Relaxed structures from a DFT study of Zn on Hf's site near the interface of amorphous HfO2 on amorphous InGaZn4O7

They can include metastable forms and reference structures, such as a clean host or a free molecule. Learned potentials proposed many of the starting structures, and made any amorphous part.

A periodic cell (Ga11Hf39In11O157Zn45, charge +2), relaxed in r2SCAN:
263
Lattice="11 0 0 0 11 0 0 0 26.5684" pbc="T T T"
O 4.395 8.521 0.118
O 2.914 6.411 0.649
O 10.927 7.057 0.573
In 1.464 2.512 0.74
O 9.696 9.446 0.917
O 6.722 8.891 0.982
Zn 0.112 10.771 1.026
Zn 7.321 7.045 1.146
O 6.151 5.482 1.314
O 1.861 9.93 1.306
Zn 5.909 1.724 1.408
O 1.269 4.437 1.421
Zn 2.844 8.315 1.43
O 5.173 10.914 1.499
In 7.966 10.446 1.617
O 10.84 1.558 1.969
Zn 4.405 5.99 1.973
Zn 3.3 0.027 2.065
Zn 10.145 7.892 2.207
O 7.786 1.41 2.255
O 2.618 1.836 2.374
O 5.393 3.184 2.537
Zn 5.492 9.112 2.586
Ga 9.282 2.331 2.745
O 8.861 4.098 2.683
Zn 6.9 4.319 2.718
O 8.396 7.221 2.782
O 4.19 7.763 2.87
Zn 1.45 5.147 3.167
Zn 0.972 1.821 3.642
O 3.441 5.371 3.584
O 0.106 6.488 3.641
O 7.017 9.945 3.602
In 3.708 3.179 3.694
O 10.243 9.148 3.918
O 3.964 10.568 3.942
In 9.018 5.704 4.123
Zn 5.747 0.226 4.4
O 1.692 3.492 4.386
O 9.948 1.86 4.481
O 2.172 8.359 4.541
O 7.046 4.879 4.613
Ga 3.563 6.991 4.638
Zn 8.21 8.766 4.573
Zn 10.168 10.93 4.707
Ga 0.4 7.934 4.769
O 5.011 2.071 5.003
O 1.262 0.308 5.059
Ga 2.727 10.032 5.135
Zn 6.366 3.351 5.511
O 8.236 7.192 5.678
O 5.029 7.392 5.7
Zn 1.036 4.69 5.861
O 10.027 4.971 5.851
Zn 9.56 3.066 6.076
Zn 6.495 6.149 6.096
O 8.875 10.346 6.051
O 2.38 6.101 6.162
O 5.974 10.85 6.395
Ga 1.168 1.379 6.607
O 0.091 7.942 6.582
O 7.766 2.416 6.676
Zn 4.66 1.343 6.755
Zn 5.282 8.959 6.832
Ga 7.689 0.503 6.871
O 0.465 3.033 6.904
O 5.33 4.532 6.872
O 3.263 9.511 6.862
In 9.448 6.593 7.332
O 2.839 1.153 7.353
Zn 10.217 9.6 7.38
Zn 3.69 5.369 7.456
Zn 1.977 7.73 7.544
O 0.032 0.383 7.678
O 7.58 5.594 7.972
Ga 2.673 10.517 8.444
O 5.192 2.09 8.495
In 6.531 3.745 8.473
O 6.229 8.398 8.465
O 7.75 0.302 8.68
Zn 0.618 3.925 8.7
O 10.655 5.597 8.727
O 3.448 6.952 8.727
O 9.381 8.441 8.747
O 1.409 9.205 8.812
O 2.577 4.227 8.897
Zn 3.306 2.452 9.208
Zn 5.815 0.544 9.446
Ga 0.227 0.983 9.427
In 6.743 6.57 9.63
O 4.208 10.317 9.575
Zn 4.551 8.362 9.697
O 2.052 0.884 9.789
O 10.67 2.655 9.838
In 7.755 9.42 9.839
O 5.328 5.018 10.05
In 10.935 9.037 10.328
Zn 8.345 1.452 10.388
O 7.346 3.204 10.43
In 3.246 5.64 10.414
O 10.098 10.992 10.441
Ga 10.301 5.988 10.464
O 8.455 6.181 10.876
O 6.929 0.135 10.976
O 0.611 7.17 10.985
O 6.325 8.123 11.008
O 4.012 2.301 11.091
In 3.39 0.149 11.447
Zn 5.556 3.526 11.437
O 3.799 7.465 11.494
O 9.084 8.923 11.52
Zn 8.431 4.349 11.645
O 10.463 4.619 11.73
Zn 10.756 2.67 11.806
O 1.686 9.941 11.902
Zn 2.068 8.057 12.116
O 2.396 4.841 12.2
O 9.066 1.718 12.309
Zn 9.297 10.67 12.403
Zn 2.71 2.827 12.459
Zn 8.206 7.511 12.497
Ga 5.188 8.156 12.636
O 4.871 10.022 12.57
Zn 6.414 0.151 12.812
O 0.993 1.933 13.113
Zn 0.56 5.571 13.056
O 5.144 4.241 13.246
O 3.628 1.055 13.446
Zn 1.173 10.947 13.544
O 8.166 4.251 13.582
O 6.563 7.312 13.586
O 1.294 7.289 13.719
O 6.5 1.873 13.755
O 9.499 6.74 13.838
O 7.733 10.195 13.802
Ga 8.273 2.406 13.865
Zn 3.472 5.119 13.871
O 10.437 10.167 13.999
Zn 6.454 5.366 14.054
Zn 10.582 8.242 14.329
O 4.111 8.332 14.283
O 2.927 3.254 14.443
Zn 4.049 10.362 14.476
Hf 4.799 2.336 14.745
O 10.955 4.39 14.652
O 2.162 10.111 15.046
Hf 1.071 2.805 15.085
O 9.393 1.671 15.157
Hf 9.225 5.331 15.262
Hf 2.485 7.857 15.311
Hf 8.861 10.486 15.344
O 2.996 5.933 15.555
Zn 6.951 7.901 15.625
O 7.283 5.982 15.744
O 4.796 0.681 15.944
O 5.106 3.78 16.09
O 0.56 8.333 16.121
O 8.881 8.578 16.057
O 8.185 3.787 16.209
O 0.867 1.269 16.306
O 7.557 0.532 16.499
O 1.893 3.568 16.823
O 5.952 9.002 16.873
Hf 1.463 10.339 17.017
O 9.893 5.927 17.1
O 2.982 8.756 17.108
Hf 8.747 2.15 17.167
O 5.17 6.266 17.151
O 10.173 10.55 17.198
Hf 3.46 4.855 17.307
Hf 6.588 4.713 17.383
Hf 10.273 7.832 17.59
Hf 5.873 10.975 17.572
O 10.173 0.693 18.148
O 10.248 3.267 18.149
Hf 4.563 7.904 18.074
O 2.251 0.612 18.31
Hf 1.123 2.26 18.32
O 7.284 2.829 18.328
O 4.922 4.193 18.59
O 2.944 6.321 18.592
O 0.609 9.147 18.606
O 7.713 5.793 18.781
O 8.822 8.459 18.912
O 4.772 9.822 18.898
O 7.438 0.137 18.973
O 5.142 1.436 19.207
O 2.342 3.757 19.241
Hf 9.577 5.001 19.228
O 0.183 6.627 19.28
Hf 9.184 10.405 19.638
O 5.591 7.355 19.821
Hf 4.194 3.144 20.121
Hf 1.788 5.548 20.232
Hf 7.176 1.92 20.275
Hf 7.634 7.49 20.262
O 0.619 1.856 20.36
O 8.633 3.574 20.421
Hf 1.094 8.73 20.468
Hf 4.379 10.89 20.513
O 8.982 1.087 20.713
O 10.946 4.54 20.75
O 2.422 10.209 20.674
O 8.944 6.245 21.012
O 2.585 7.427 21.015
O 10.805 10.216 21.013
O 5.911 3.33 21.124
O 3.366 1.571 21.184
O 8.284 9.403 21.236
O 3.516 4.833 21.327
O 6.173 0.427 21.412
Hf 10.076 2.65 21.492
Hf 4.689 7.235 21.687
Hf 1.577 0.709 21.806
O 4.75 9.325 21.818
O 10.954 7.796 22.046
O 6.724 7.842 22.163
O 1.339 5.677 22.433
O 5.79 5.761 22.638
Hf 10.156 5.811 22.583
O 7.821 2.394 22.703
Hf 6.608 9.9 22.653
O 1.593 2.931 22.756
O 10.794 1.023 22.908
Hf 9.985 9.71 22.9
Hf 6.51 3.93 22.996
O 1.392 9.589 23.03
O 10.259 3.803 23.202
Hf 2.812 4.351 23.223
O 3.683 7.306 23.435
Hf 1.633 7.534 23.388
O 8.313 10.726 23.522
O 4.598 3.322 23.594
O 8.272 5.337 23.578
O 8.912 8.082 23.746
O 2.42 0.779 23.752
Hf 7.101 6.985 24.109
O 5.727 0.5 24.223
Hf 0.453 2.337 24.449
O 10.988 6.646 24.516
O 6.12 8.816 24.497
Hf 7.749 1.329 24.605
Hf 4.065 1.709 24.812
O 2.465 5.601 24.816
Zn 9.094 3.983 24.924
O 10.695 9.685 24.863
O 7.132 3.403 25.017
Hf 1.804 10.298 25.031
O 9.51 1.999 25.146
O 2.12 8.291 25.247
O 2.38 2.9 25.339
O 5.611 5.996 25.259
Hf 3.919 7.046 25.483
O 10.984 4.015 25.712
Hf 9.849 8.03 25.677
O 3.66 10.921 25.782
O 8.142 7.012 25.948
O 0.839 0.864 26.023
Hf 5.561 10.076 26.055
O 7.289 0.253 26.3
Zn 5.884 4.3 26.288
O 5.044 2.522 26.385
Hf 1.064 5.618 26.356

A periodic cell (Ga11Hf39In11O157Zn45, charge +3, net moment 1 μB), relaxed in r2SCAN:
263
Lattice="11 0 0 0 11 0 0 0 26.5684" pbc="T T T"
O 4.493 8.583 0.201
O 10.991 7.096 0.579
O 2.97 6.487 0.675
In 1.391 2.508 0.825
O 6.605 8.81 0.915
O 9.635 9.44 0.911
Zn 0.069 10.763 1.002
Zn 7.356 7.006 1.14
O 1.881 9.947 1.187
O 6.145 5.501 1.322
Zn 5.906 1.761 1.456
O 1.313 4.467 1.483
Zn 2.818 8.326 1.496
O 5.195 10.953 1.451
In 7.906 10.431 1.63
Zn 3.306 0.063 2.014
O 10.795 1.535 1.996
Zn 4.413 5.98 2.025
Zn 10.153 7.885 2.208
O 7.749 1.403 2.289
O 2.573 1.816 2.441
O 5.3 3.237 2.484
Zn 5.405 9.162 2.623
O 8.832 4.096 2.694
Zn 6.86 4.314 2.731
Ga 9.247 2.334 2.773
O 8.395 7.246 2.774
O 4.164 7.762 2.896
Zn 1.426 5.168 3.235
O 3.421 5.388 3.635
O 6.994 9.934 3.563
Zn 0.938 1.833 3.687
In 3.671 3.191 3.714
O 0.074 6.503 3.654
O 10.241 9.169 3.899
O 3.98 10.537 3.897
In 8.981 5.712 4.135
Zn 5.748 0.267 4.379
O 1.667 3.508 4.434
O 9.932 1.871 4.502
O 2.15 8.367 4.537
Zn 8.207 8.758 4.543
O 7.01 4.907 4.612
Ga 3.547 7.009 4.666
Zn 10.16 10.939 4.702
Ga 0.374 7.949 4.777
O 5.001 2.082 4.989
O 1.262 0.313 5.07
Ga 2.727 10.041 5.112
Zn 6.331 3.389 5.517
O 8.232 7.207 5.674
O 5.009 7.413 5.72
Zn 1.013 4.705 5.912
O 10.009 4.985 5.865
O 8.853 10.365 6.031
Zn 9.538 3.088 6.094
Zn 6.477 6.173 6.11
O 2.36 6.127 6.236
O 5.975 10.881 6.365
Ga 1.148 1.391 6.615
O 0.068 7.947 6.58
Zn 4.641 1.363 6.746
O 7.741 2.445 6.679
Zn 5.318 9.009 6.768
O 3.271 9.538 6.839
Ga 7.688 0.536 6.859
O 0.43 3.034 6.931
O 5.298 4.533 6.884
In 9.417 6.6 7.341
Zn 10.189 9.601 7.346
O 2.821 1.18 7.362
Zn 3.667 5.346 7.499
Zn 1.948 7.708 7.56
O 0.036 0.359 7.68
O 7.55 5.606 7.998
O 6.303 8.411 8.399
Ga 2.636 10.516 8.411
O 5.169 2.092 8.49
In 6.516 3.743 8.462
O 7.755 0.327 8.666
Zn 0.584 3.924 8.732
O 9.379 8.44 8.719
O 10.617 5.599 8.757
O 1.419 9.168 8.816
O 2.552 4.22 8.896
O 3.441 6.966 8.851
Zn 3.274 2.436 9.198
Zn 5.789 0.56 9.434
Ga 0.188 0.961 9.431
Zn 4.589 8.414 9.503
O 4.182 10.327 9.53
In 6.68 6.546 9.66
O 2.013 0.854 9.786
In 7.724 9.414 9.764
O 10.646 2.634 9.851
O 5.291 4.965 10.046
In 10.904 8.995 10.299
Zn 8.298 1.442 10.378
O 7.314 3.187 10.428
O 10.091 10.938 10.448
In 3.235 5.574 10.46
Ga 10.229 5.965 10.491
O 6.881 0.082 10.944
O 8.375 6.177 10.908
O 5.971 8.079 10.944
O 3.976 2.24 11.089
O 0.529 7.154 11.05
In 3.331 0.105 11.404
Zn 5.537 3.461 11.421
O 8.962 8.872 11.446
Zn 8.359 4.334 11.671
Zn 10.731 2.652 11.815
O 10.367 4.592 11.753
O 1.681 9.851 11.9
O 2.229 4.673 12.127
O 3.692 6.947 12.119
Zn 2.034 7.982 12.149
O 9.028 1.698 12.273
Zn 9.207 10.62 12.342
Zn 2.687 2.776 12.471
Zn 8.204 7.495 12.545
O 4.75 9.966 12.57
Ga 5.102 8.078 12.697
Zn 6.336 0.088 12.771
O 0.959 1.898 13.136
Zn 0.487 5.535 13.071
O 5.098 4.194 13.208
O 3.591 1.026 13.443
Zn 1.108 10.904 13.521
O 8.116 4.235 13.623
Zn 3.458 5.302 13.606
O 6.537 7.255 13.572
O 6.451 1.837 13.676
O 7.659 10.118 13.719
Ga 8.222 2.378 13.821
O 9.488 6.699 13.84
O 1.294 7.216 13.78
O 10.372 10.101 13.904
Zn 6.407 5.292 14.062
Zn 10.608 8.206 14.272
O 2.932 3.261 14.431
O 4.195 8.423 14.481
Zn 4.012 10.383 14.521
Hf 4.794 2.361 14.708
O 10.915 4.397 14.718
O 9.325 1.633 15.101
Hf 1.069 2.822 15.083
O 2.103 10.116 15.052
Hf 9.207 5.341 15.325
Hf 8.801 10.46 15.275
Hf 2.484 7.857 15.368
O 3.138 5.941 15.468
Zn 6.802 7.894 15.535
O 7.147 5.933 15.793
O 4.799 0.711 15.933
O 8.704 8.493 15.922
O 5.159 3.785 16.058
O 0.557 8.273 16.096
O 0.744 1.333 16.306
O 8.262 3.782 16.263
O 7.542 0.513 16.467
O 1.931 3.539 16.835
O 5.889 8.999 16.866
O 10.141 10.335 16.89
Hf 1.286 10.386 16.987
Hf 8.858 2.061 17.143
Hf 3.514 4.764 17.134
O 9.839 6.052 17.133
O 5.295 6.248 17.23
O 2.886 8.751 17.189
Hf 10.073 8.035 17.418
Hf 6.674 4.596 17.459
Hf 5.894 0.008 17.577
O 10.296 3.419 18.1
Hf 4.534 7.994 18.096
O 2.158 0.612 18.276
O 7.333 2.726 18.291
O 10.201 0.937 18.381
Hf 1.072 2.267 18.378
O 3.098 6.259 18.437
O 4.938 4.135 18.537
O 0.341 9.283 18.639
O 7.729 5.732 18.821
O 8.723 8.52 18.881
O 4.779 9.837 18.905
O 7.492 0.118 18.96
O 5.148 1.413 19.2
Hf 9.633 5.035 19.233
O 2.355 3.723 19.297
O 0.371 6.727 19.381
Hf 9.32 10.441 19.589
O 5.636 7.386 19.797
Hf 4.215 3.126 20.11
Hf 7.224 1.871 20.236
Hf 1.879 5.563 20.191
Hf 7.674 7.521 20.273
O 8.672 3.553 20.378
Hf 1.078 8.646 20.374
O 0.659 1.902 20.459
Hf 4.383 10.872 20.539
O 2.434 10.163 20.608
O 8.989 1.033 20.79
O 10.984 4.575 20.773
O 2.709 7.47 20.831
O 9.016 6.282 21.004
O 10.892 10.23 21.047
O 5.954 3.28 21.118
O 3.378 1.544 21.206
O 3.678 4.951 21.221
O 8.392 9.395 21.267
O 6.204 0.406 21.4
Hf 10.057 2.636 21.532
Hf 4.731 7.249 21.641
Hf 1.583 0.617 21.78
O 4.753 9.326 21.866
O 0.005 7.85 22.063
O 6.754 7.87 22.147
O 1.444 5.789 22.381
Hf 10.273 5.796 22.527
O 5.859 5.769 22.636
O 7.953 2.426 22.733
Hf 6.658 9.916 22.652
O 10.877 1.097 22.926
Hf 9.995 9.711 22.876
O 1.892 3.176 23.012
Hf 6.605 3.936 22.951
O 1.501 9.649 23.058
O 10.397 3.822 23.198
Hf 3.079 4.639 23.183
O 3.656 7.095 23.38
Hf 1.642 7.623 23.415
O 8.353 10.732 23.545
O 4.713 3.392 23.627
O 8.344 5.314 23.576
O 2.373 0.868 23.778
O 8.936 8.086 23.752
Hf 7.156 6.983 24.081
O 5.785 0.522 24.215
Hf 0.619 2.396 24.449
O 0.084 6.668 24.522
O 6.097 8.799 24.488
Hf 7.834 1.352 24.62
Hf 4.03 1.78 24.73
O 10.766 9.627 24.848
Zn 9.201 4.001 24.893
O 2.583 5.552 24.946
O 7.164 3.403 25.026
O 9.579 2.059 25.13
Hf 1.832 10.35 25.077
O 2.305 8.352 25.23
O 5.654 6.029 25.253
Hf 3.971 7.061 25.489
O 2.513 2.779 25.628
O 0.092 4.015 25.744
Hf 9.875 8.015 25.677
O 3.713 10.967 25.728
O 8.179 6.983 25.94
O 0.806 0.86 26.033
Hf 5.601 10.174 25.976
O 7.365 0.214 26.29
O 5.253 2.533 26.312
Zn 5.959 4.365 26.291
Hf 1.135 5.62 26.413

A periodic cell (Ga11Hf39In11O157Zn45, charge -1, net moment 1 μB), relaxed in r2SCAN:
263
Lattice="11 0 0 0 11 0 0 0 26.5684" pbc="T T T"
O 4.404 8.547 0.119
O 10.945 7.095 0.566
O 2.923 6.449 0.65
In 1.499 2.534 0.759
O 6.758 8.931 0.948
O 9.718 9.48 0.904
Zn 0.131 10.799 1.034
Zn 7.341 7.075 1.125
O 6.162 5.521 1.308
Zn 5.897 1.751 1.423
O 1.293 4.467 1.43
Zn 2.858 8.346 1.435
O 1.865 9.95 1.352
O 5.172 10.938 1.511
In 7.982 10.476 1.606
O 10.863 1.589 1.977
Zn 4.426 6.021 1.965
Zn 3.313 0.045 2.092
Zn 10.157 7.924 2.196
O 7.81 1.43 2.27
O 2.63 1.857 2.396
Zn 5.526 9.125 2.548
O 5.412 3.206 2.564
Ga 9.3 2.36 2.745
O 8.888 4.125 2.675
Zn 6.915 4.349 2.704
O 8.417 7.251 2.776
O 4.203 7.797 2.87
Zn 1.471 5.181 3.173
O 3.457 5.401 3.571
O 0.122 6.52 3.639
O 7.027 9.967 3.597
Zn 0.985 1.843 3.655
In 3.731 3.205 3.7
O 10.254 9.186 3.919
O 3.961 10.612 3.972
In 9.017 5.734 4.119
Zn 5.758 0.243 4.396
O 1.709 3.518 4.383
O 9.958 1.887 4.485
O 7.063 4.905 4.615
Ga 3.567 7.023 4.623
O 2.179 8.399 4.552
Zn 8.218 8.783 4.553
Zn 10.159 10.96 4.728
Ga 0.406 7.965 4.767
O 5.018 2.081 5.018
O 1.262 0.333 5.073
Ga 2.733 10.067 5.16
Zn 6.367 3.377 5.494
O 8.256 7.229 5.675
O 5.027 7.415 5.695
Zn 1.022 4.713 5.844
O 10.021 4.992 5.844
Zn 9.549 3.089 6.079
O 2.369 6.115 6.101
Zn 6.498 6.173 6.087
O 8.876 10.378 6.075
O 5.982 10.86 6.394
Ga 1.165 1.403 6.619
O 0.101 7.971 6.578
O 7.767 2.43 6.684
Zn 4.664 1.352 6.761
Zn 5.289 8.981 6.824
Ga 7.684 0.519 6.908
O 0.459 3.058 6.883
O 5.321 4.525 6.855
O 3.272 9.553 6.887
In 9.435 6.628 7.334
O 2.835 1.182 7.368
Zn 3.681 5.373 7.386
Zn 10.222 9.621 7.405
Zn 1.958 7.765 7.524
O 0.008 0.422 7.673
O 7.564 5.619 7.963
O 5.199 2.098 8.485
In 6.517 3.764 8.465
O 6.202 8.423 8.479
Ga 2.662 10.558 8.484
O 3.424 6.955 8.615
O 7.712 0.316 8.72
Zn 0.609 3.943 8.682
O 10.645 5.612 8.704
O 9.362 8.457 8.741
O 2.567 4.229 8.848
O 1.379 9.252 8.788
Zn 3.299 2.461 9.215
Ga 0.205 1.008 9.43
Zn 5.776 0.592 9.515
In 6.737 6.581 9.633
Zn 4.513 8.386 9.619
O 4.181 10.349 9.636
O 2.025 0.903 9.807
O 10.643 2.684 9.797
In 7.74 9.432 9.865
O 5.312 5.034 10.034
In 3.208 5.685 10.333
O 10.069 0.011 10.427
Zn 8.285 1.439 10.447
O 7.342 3.216 10.426
In 10.965 9.078 10.361
Ga 10.31 6.013 10.451
O 8.464 6.173 10.856
O 0.644 7.186 10.904
O 6.857 0.11 11.039
O 6.368 8.091 11.041
O 4.051 2.281 11.05
O 3.773 7.553 11.286
Zn 5.556 3.532 11.421
In 3.386 0.125 11.545
O 9.107 8.921 11.503
Zn 8.447 4.352 11.654
O 10.475 4.627 11.696
Zn 10.762 2.673 11.765
O 1.664 9.935 11.915
O 2.434 4.886 12.126
Zn 2.088 8.04 12.123
O 9.081 1.723 12.313
Zn 2.732 2.904 12.379
Zn 9.298 10.667 12.417
Zn 8.22 7.52 12.483
Ga 5.156 8.008 12.603
Zn 6.348 0.039 12.896
O 4.787 9.833 12.855
O 1.063 1.972 12.972
Zn 0.582 5.475 13.061
O 5.204 4.21 13.255
O 3.72 1.13 13.425
O 8.174 4.223 13.58
O 6.623 7.335 13.593
O 1.235 7.216 13.65
Zn 1.189 10.96 13.658
O 6.528 1.826 13.79
Zn 3.547 5.3 13.811
O 9.47 6.679 13.826
O 7.797 10.207 13.791
Ga 8.289 2.38 13.886
O 3.993 7.261 13.942
Zn 6.492 5.395 14.028
O 10.457 10.093 13.953
Zn 10.576 8.18 14.259
O 2.951 3.387 14.375
O 10.937 4.316 14.639
Zn 4.085 10.554 14.608
Hf 4.815 2.436 14.679
O 2.378 9.768 14.854
Hf 1.17 2.768 15.014
O 9.416 1.659 15.194
Hf 2.49 7.661 15.249
Hf 9.239 5.304 15.281
Hf 8.934 10.457 15.366
O 1.111 0.882 15.6
Zn 6.959 7.886 15.6
O 2.694 5.756 15.761
O 7.266 5.957 15.75
O 4.827 0.774 15.989
O 0.596 8.191 16.035
O 8.83 8.507 16
O 5.043 3.785 16.141
O 8.166 3.776 16.21
O 7.605 0.478 16.525
O 5.92 9.004 16.831
Hf 1.464 10.236 16.823
O 1.875 3.281 16.863
O 3.011 8.659 17.016
O 10.329 10.241 16.972
O 9.864 5.987 17.095
O 5.106 6.243 17.121
Hf 8.751 2.136 17.188
Hf 6.561 4.72 17.38
Hf 3.376 4.753 17.354
Hf 10.274 7.918 17.531
Hf 5.886 10.974 17.562
O 2.018 0.626 18.122
O 10.242 3.411 18.119
Hf 4.534 7.87 18.057
O 10.182 0.948 18.264
O 7.263 2.825 18.326
Hf 0.99 2.256 18.491
O 4.928 4.213 18.642
O 0.732 9.073 18.56
O 2.964 6.294 18.66
O 7.696 5.833 18.764
O 8.86 8.555 18.912
O 4.733 9.842 18.868
O 7.43 0.166 18.992
O 5.122 1.456 19.219
Hf 9.57 5.079 19.212
O 2.314 3.783 19.263
O 0.173 6.616 19.281
Hf 9.248 10.527 19.565
O 5.609 7.403 19.818
Hf 4.194 3.183 20.159
Hf 1.773 5.589 20.247
Hf 7.169 1.951 20.273
Hf 7.654 7.586 20.255
O 8.613 3.604 20.408
Hf 1.114 8.783 20.441
O 0.607 1.927 20.479
Hf 4.391 10.912 20.506
O 2.423 10.278 20.632
O 8.957 1.103 20.764
O 10.9 4.584 20.8
O 8.935 6.318 20.998
O 2.585 7.475 21.029
O 10.822 10.267 20.978
O 3.362 1.591 21.19
O 5.909 3.337 21.163
O 8.313 9.461 21.238
O 3.521 4.866 21.341
O 6.169 0.464 21.424
Hf 9.994 2.701 21.561
Hf 4.707 7.267 21.678
O 4.754 9.358 21.82
Hf 1.589 0.73 21.857
O 10.958 7.846 22.039
O 6.732 7.892 22.155
O 1.348 5.721 22.44
O 5.796 5.797 22.633
Hf 10.158 5.851 22.562
O 7.88 2.463 22.708
Hf 6.626 9.947 22.658
O 1.621 2.971 22.807
O 10.8 1.042 22.945
Hf 9.969 9.767 22.864
Hf 6.539 3.978 23.019
O 1.429 9.647 23
O 10.268 3.85 23.246
Hf 2.83 4.394 23.236
O 3.689 7.33 23.427
Hf 1.639 7.586 23.366
O 8.278 5.395 23.538
O 8.313 10.78 23.532
O 4.609 3.369 23.62
O 8.908 8.143 23.739
O 2.441 0.817 23.768
Hf 7.113 7.022 24.1
O 5.738 0.549 24.235
Hf 0.45 2.381 24.48
O 0 6.687 24.505
O 6.128 8.857 24.496
Hf 7.769 1.392 24.629
Hf 4.088 1.752 24.844
O 2.476 5.631 24.831
O 10.714 9.71 24.829
O 7.149 3.457 25.019
Zn 9.104 4.053 24.959
Hf 1.816 10.338 25.022
O 9.528 2.014 25.176
O 5.618 6.036 25.249
O 2.133 8.333 25.229
O 2.373 2.927 25.378
Hf 3.928 7.084 25.477
O 10.98 4.06 25.744
Hf 9.865 8.063 25.654
O 3.668 10.941 25.787
O 8.179 7.012 25.923
O 0.857 0.882 26.039
Hf 5.576 10.107 26.072
O 7.293 0.311 26.31
Zn 5.879 4.323 26.295
O 5.012 2.555 26.407
Hf 1.078 5.648 26.364
